r²SCAN+SOC predicts that BaPtAuGe2 (#119) has a heat of formation of -0.59 eV/atom.